Ge₂Si₃ (C2/m), -1.2% biaxial strain parallel to (001)
functional: DFT (PBEsol)
lattice constant a: 20.09 Å
lattice constant b: 3.867 Å
cell parameter along the c axis: 5.574 Å
crystal density: 3.657 g cm⁻³
average nearest-neighbor distance ⟨d_NN⟩: 2.363 Å
shortest Si–neighbor distance in the first coordination shell: 2.340 Å

CoNiCu2 (P4mm), -3.6% biaxial strain in the (001) plane
functional: PET-OMat-S (machine-learned potential)
atomic volume: 11.0 Å^3/atom

La₄Y₂O₉ (R3)
functional: r2SCAN meta-GGA
remark: doubtful
m_h* (harmonic average over directions): 1.337 mₑ

PdNi3Si2 (P-3m1), at 6 GPa
functional: DFT (PBE)
atomic volume: 11.6 Å^3/atom

zinc pyroarsenate (Zn₂As₂O₇) (C2/m), keeping the Zn₂V₂O₇ lattice
functional: mBJ
calculated band-gap energy: 3.48 eV

B1 sodium iodide, P = 3 GPa
functional: DFT (PBEsol)
calculated E_g (direct): 3.911 eV
experiment: NaI (Fm-3m) at ambient pressure: band gap 5.86 eV

NaAlZr₂O₆ (P4/mmm)
functional: DFT (PBEsol)
crystal density: 4.137 g cm⁻³
average nearest-neighbor distance ⟨d_NN⟩: 2.161 Å
lattice constant a: 4.028 Å
cell parameter along the c axis: 8.125 Å
mean bond length between the Al site and its 12 nearest neighbours: 2.653 Å

Ga2SeS (P-6m2), +1% uniaxial strain along [1-100]
functional: optB88-vdW
electron effective mass: 0.14 mₑ